Calculated properties

Ti2Sn3O10 (P42/mnm) | rigid-ion Morse (force field) (remark: without LO-TO splitting) | highest phonon wavenumber at q = 0 (without LO–TO splitting) 872 cm⁻¹
Fe5PO8 (C2) | r²SCAN | magnetization M 0.00 μB per atom
silicon-III | PET-OMAD-S (machine-learned potential) | G_VRH 38.79 GPa | modulus of elasticity (Hill average) 101.0 GPa | total energy with respect to the Cmcm structure 23.05 meV per atom | Hill-averaged Poisson ratio 0.302 | Vickers hardness (empirical model) 5.858 GPa | polycrystalline P-wave velocity 7.253 km s⁻¹; vs observed: Si (Fd-3m): shear modulus = 66.6 GPa (isotropic aggregate from single-crystal elastic constants), Young's modulus = 160 GPa (298 K), Poisson's ratio = 0.23 (substrate), longitudinal speed of sound = 8429 m/s; Si (cubic, Fd-3m): Knoop hardness = 1150 kgf/mm², or 11.28 GPa (298 K)
Co3PdSi4 (R3) | GFN1-xTB (tight binding) | mean atomic volume 12.3 Å³/atom
NdOCl (P4/nmm) | r²SCAN | maximum local spin moment 2.666 μB
indium trihydride (InH3) (P-3m1), at 12 GPa | PBEsol | lattice parameter a 3.404 angstrom | lattice parameter c 3.657 angstrom | calculated density 5.331 g/cc | average distance from each atom to its closest neighbor 1.935 angstrom | average distance from the H site to the atoms in its nearest-neighbour shell 2.175 angstrom
lead dioxide (PbO2) (P42/mnm) | rSCAN | theoretical smallest direct gap 1.726 eV
TiNbO4 (Pmma), -2.25% uniaxial strain along [010] | r²SCAN | lattice parameter a 3.885 angstrom | unit-cell parameter b 6.009 angstrom | lattice parameter c 9.292 angstrom | calculated density 3.135 g/cc | average distance from each atom to its closest neighbor 1.892 angstrom | shortest Nb–neighbor distance in the first coordination shell 1.843 angstrom
MgLuIn3Ga3 (P-4m2) | PET-OMat-S (machine-learned potential) | elastic constant C44 7.12 GPa
LiAlTe2 (I-42d) | PBE | mean atomic volume 30.7 Å³/atom
RuCo2Si6 (P-3m1) | revPBE | density of states N(E) averaged over approximately E_F ± 0.2 eV 0.365 states/eV per atom
BaTaO3 (Pm-3m) | optB88-vdW | Hill-averaged Poisson ratio 0.267 | polycrystalline P-wave velocity 6.041 km s⁻¹ | shear sound speed (polycrystalline) 3.407 km s⁻¹ | elastic Debye temperature θ_D 468.8 K
YSc2N3 (P-3m1), uniaxial strain ε = -1.6% along [1-100] | HSE06 (remark: doubtful: the step to a band edge, which was taken from another method's bands, may not hold here) | theoretical smallest direct gap 1.756 eV
AuGaAl (F-43m), (001) plane strained biaxially by +4.5% | PBEsol | calculated density 8.676 g/cc | average distance from each atom to its closest neighbor 2.639 angstrom | shortest Ga–neighbor distance in the first coordination shell 2.639 angstrom | largest Ga–ligand distance in the first coordination shell 2.639 angstrom | perpendicular strain ε_⊥ along the (001) normal -5.717 %
molybdenum mononitride (MoN) (P63/mmc), under uniaxial strain of +2.4% in the [0001] direction, other dimensions fixed | r²SCAN | average distance from each atom to its closest neighbor 2.178 angstrom | shortest N–neighbor distance in the first coordination shell 2.155 angstrom | largest N–ligand distance in the first coordination shell 2.246 angstrom
Ge2SnSiO8 (Pm) | PET-OMat-S+D3(BJ) (machine-learned potential) | mean atomic volume 9.8 Å³/atom